First-principles data

rev-vdW-DF2 run on splitting of Nb(CH3)3Cl2* into Nb(CH3)2Cl2* and CH3* on the silicon-terminated (10-12) face of NbSi2 already carrying 7.8 adsorbed chlorine atoms per square nanometer, 1.53 nm² cell (remark: the layer has a lower arrangement that the search missed; the surface itself rearranges; DFT didn't follow the whole path) finished: Nb-C distance in the transition state (breaking bond) = 2.34 Å, magnitude of the transition state's imaginary frequency (rigid slab) = 171 cm-1, net Bader charge on the adsorbate in the transition state = 0.07 e, zero-point correction to the forward barrier = -0.02 eV